[optB88-vdW//rev-vdW-DF2] CO adlayer on the Co(0001) surface, surface cell area 0.85 nm² (remark: not checked against measurements): E_ads per adsorbate at 14.1 nm⁻² (average, negative = bound) = -1.45 eV
[RPBE//rev-vdW-DF2] ethylbenzene-covered Mo(321), 1.67 nm² cell, PhEt: ethylbenzene (remark: not checked against measurements; a forced packing, past saturation): E_ads per adsorbate at 3.0 nm⁻² (average, negative = bound) = 0.33 eV
[r2SCAN+rVV10//rev-vdW-DF2] adlayer of vtms on Al-terminated θ-CuAl2(001), 1.46 nm² cell, vtms: vinyltrimethylsilane, SiC5H12 (remark: not checked against measurements; a forced packing, past saturation): E_ads per adsorbate at 4.8 nm⁻² (average, negative = bound) = 0.34 eV
[r2SCAN+rVV10//rev-vdW-DF2] an adlayer of NH3 on Si/Ti-terminated C54-TiSi2(131) (axes a < b < c), 1.11 nm² cell (remark: not checked against measurements; at best metastable in rev-vdW-DF2; a forced packing, past saturation): E_ads per adsorbate at 7.2 nm⁻² (average, negative = bound) = -0.59 eV
[r2SCAN+rVV10//rev-vdW-DF2] adlayer of C6H6 on the Si termination of Mo5Si3(110), surface cell area 1.68 nm² (remark: not checked against measurements): E_ads per adsorbate at 4.2 nm⁻² (average, negative = bound) = -0.58 eV
[r2SCAN+rVV10//rev-vdW-DF2] NO adsorbed on Al/Ni-terminated NiAl(110), surface cell area 0.94 nm² (remark: not checked against measurements; the surface itself rearranges): E_ads per adsorbate at 8.5 nm⁻² (average, negative = bound) = -1.78 eV
[optB88-vdW//rev-vdW-DF2] an adlayer of C2H4 on Si-terminated MnP-type RhSi(011) (axes b < a < c), 1.58 nm² cell (remark: not checked against measurements; a forced packing, past saturation; lies above a mixture of thinner and denser layers in rev-vdW-DF2): E_ads per adsorbate at 5.7 nm⁻² (average, negative = bound) = -0.79 eV
[r2SCAN+rVV10//rev-vdW-DF2] N(CH3)3 adsorbed on Al-terminated γ-TiAl(110), surface cell area 1.37 nm² (remark: not checked against measurements; the slab's lower magnetic state isn't used): E_ads per adsorbate at 0.7 nm⁻² (average, negative = bound) = -1.15 eV, E_ads per adsorbate at 1.5 nm⁻² (average, negative = bound) = -1.10 eV, E_ads per adsorbate at 2.2 nm⁻² (average, negative = bound) = -0.98 eV, E_ads per adsorbate at 2.9 nm⁻² (average, negative = bound) = -0.85 eV
[rev-vdW-DF2] δ-Ni2Si(100) slab (cell axes b < a < c) with Ni termination and a NO adsorbate layer, surface cell area 1.05 nm² (remark: not checked against measurements): E_ads per adsorbate at 1.0 nm⁻² (average, negative = bound) = -2.17 eV, E_ads per adsorbate at 3.8 nm⁻² (average, negative = bound) = -2.21 eV, E_ads per adsorbate at 4.8 nm⁻² (average, negative = bound) = -2.09 eV, E_ads per adsorbate at 5.7 nm⁻² (average, negative = bound) = -1.99 eV, E_ads per adsorbate at 7.6 nm⁻² (average, negative = bound) = -1.88 eV, E_ads per adsorbate at 9.6 nm⁻² (average, negative = bound) = -1.75 eV
[optB88-vdW//rev-vdW-DF2] adlayer of NO on the Si termination of CoSi2(111), surface cell area 1.12 nm² (remark: not checked against measurements; the surface itself rearranges): E_ads per adsorbate at 9.9 nm⁻² (average, negative = bound) = -2.00 eV, E_ads per adsorbate at 10.8 nm⁻² (average, negative = bound) = -1.94 eV, E_ads per adsorbate at 11.7 nm⁻² (average, negative = bound) = -1.76 eV
[r2SCAN+rVV10//rev-vdW-DF2] adlayer of dmbd on Ru(10-15), 1.69 nm² cell, dmbd: 2,3-dimethylbutadiene (remark: not checked against measurements): E_ads per adsorbate at 0.6 nm⁻² (average, negative = bound) = -3.58 eV, E_ads per adsorbate at 1.2 nm⁻² (average, negative = bound) = -3.47 eV, E_ads per adsorbate at 1.8 nm⁻² (average, negative = bound) = -3.35 eV, E_ads per adsorbate at 2.4 nm⁻² (average, negative = bound) = -3.15 eV, E_ads per adsorbate at 3.0 nm⁻² (average, negative = bound) = -2.50 eV
[RPBE//rev-vdW-DF2] an adlayer of vtms on Cu(111), 0.9 nm² cell, vtms: vinyltrimethylsilane, SiC5H12 (remark: not checked against measurements): E_ads per adsorbate at 1.1 nm⁻² (average, negative = bound) = 0.62 eV, E_ads per adsorbate at 2.2 nm⁻² (average, negative = bound) = 0.81 eV